DFT-r2SCAN predicts that an O atom (bonded to 1 In and 2 Ga; 2.16 Å from the defect) at interstitial H (charge -1; as H on metal; nearest metals Ga at 1.5 Å, Ga at 2.2 Å, Ga at 2.6 Å, Ga at 3.2 Å and Ga at 3.3 Å) in amorphous oxide of In and Ga in the atomic ratio 1:5 (remark: such values missed their lab check; a learned potential made the glass; usually not the lowest form at this charge) has a ¹⁷O quadrupole coupling C_Q (eQV_zz/h) of 5.89 MHz and a quadrupolar asymmetry parameter ηQ of 0.68.
LAK on r²SCAN geometries predicts that an O atom (bonded to 2 In and 1 Ga; 3.24 Å from the defect) at an O vacancy (charge 0; the missing O was bonded to 2 In and 1 Ga; nearest metals Ga at 1.4 Å, In at 2.0 Å, In at 2.0 Å, Ga at 3.1 Å and Zn at 3.1 Å) in amorphous InGaZnO₄ with a low mass density of 4.75 g cm⁻³ (remark: such values missed their lab check; a learned potential made the glass) has a ¹⁷O quadrupole coupling C_Q (eQV_zz/h) of 4.86 MHz.
DFT-r2SCAN gives an O atom (bonded to 3 Ga; 3.56 Å from the defect) at interstitial H (charge -1; as a hydroxyl; nearest metals Ga at 2.3 Å, Ga at 2.5 Å, Ga at 2.5 Å, Ga at 2.6 Å and Ga at 2.7 Å) in amorphous In-Ga-Zn oxide (In:Ga:Zn = 1:4:1) (remark: such values missed their lab check; a learned potential made the glass; it may ionize in a larger cell; metals trap two of the electrons, and in HSE06 such forms are almost never as stable as charge +1) a ¹⁷O quadrupole coupling C_Q (eQV_zz/h) of 5.98 MHz and a quadrupolar asymmetry parameter ηQ of 0.25.
LAK on r²SCAN geometries gives an O atom (bonded to 3 Ga; 3.89 Å from the defect) at interstitial H (charge -1; as a hydroxyl; nearest metals Ga at 2.4 Å, Ga at 2.4 Å, Ga at 2.6 Å, Ga at 2.6 Å and Ga at 2.6 Å) in Ga₂O₃ in the amorphous phase (remark: such values missed their lab check; a learned potential made the glass; metals trap two of the electrons; includes a lasting rearrangement of the glass) a ¹⁷O quadrupole coupling C_Q (eQV_zz/h) of 4.65 MHz.